Y2Ir5B4 in P4/mmm was studied in r2SCAN meta-GGA, where its total magnetic moment per atom equals 0.00 μ_B/atom.
Within r2SCAN meta-GGA, rhombohedral MoFeCo4Ga2 in R-3m, #166 is found to have a total magnetic moment per atom of 1.00 μ_B/atom.
tetragonal CsTl2TaS4 in I-42m, #121 was studied in r2SCAN meta-GGA, where its mean atomic volume equals 31.9 Å³ per atom.
PbRuO3 in Imma was studied in r2SCAN meta-GGA, where its E_f equals -1.13 eV/atom.